Simulation summary

PET-OMAD-S+D3(BJ) (machine-learned potential) run on CdCl4Zn (space group C2/m, #12) finished: lowest optical phonon at the zone centre (negative if imaginary) = 58.27 cm⁻¹